Calculated properties

ordered Sn0.2Si0.8C [R3m, No. 160] (-0.8% uniaxial deformation along [0001]) was studied in MACE-MPA-0 (machine-learned potential), where its cell volume per atom equals 11.6 Å^3/atom.
LiDyCrO4 [Pmmn] was studied in PBE+U, where its a-axis lattice constant equals 3.731 Å, its unit-cell edge length b equals 3.862 Å and its cell parameter along the c axis equals 10.95 Å.
SnH [P42/mmc, No. 131] was studied in PBE, where its cell volume per atom equals 17.0 Å^3/atom.
Within LDA, Ti2C [Fd-3m] (+1% biaxial strain in the (001) plane) is found to have a DOS near EF (about ±0.4 eV) of 0.540 states/eV per atom.
MnSe [I-4m2, No. 119] (+2% equibiaxial strain in (110)) was studied in HSE06, where its maximum spin magnetic moment on a single atom equals 4.335 Bohr magnetons.
CoMnSSe [R3m, No. 160] was studied in PET-OMat-S (machine-learned potential) (remark: doubtful), where its bulk modulus equals 92 GPa.
wurtzite BP [P63mc] was studied in PET-OMat-S (machine-learned potential), where its shear modulus (VRH average) equals 158.1 GPa, its VRH Young's modulus equals 355.0 GPa, its c11 equals 381.1 GPa, its c12 equals 59.68 GPa, its c13 equals 23.61 GPa and its c33 equals 435.2 GPa. Measurements on BP (F-43m) find a shear modulus of 136 GPa and a Young's modulus of 324 GPa.
Within r2SCAN, PtCu2NiSi4 [Pm, No. 6] is found to have a DOS near EF (about ±0.2 eV) of 0.310 states/eV per atom.